hexagonal La2RhAs2 (P6_3/mmc, hexagonal), (11-20) surface plane, 8.5-Å-thick slab by HSE06 (remark: doubtful: it includes the strain energy of another functional's geometry) → surface energy 1.16 J m⁻²
CsHSe (R3m), neutral H vacancy, 36-atom cell, from the pure elements by SCAN+rVV10 (remark: doubtful: it includes the strain energy of another functional's geometry) → formation energy 1.22 eV
rhombohedral Y3In4 (R-3, rhombohedral), neutral boron in an interstitial position (B_i), cell size N_atoms = 28 by HSE06 → density of states within about 0.4 eV of the Fermi energy 0.494 states/eV per atom
Au3Ag8 (C2/m), (100) surface, 4.4 Å film by EAM (force field) → surface energy 1.07 J m⁻²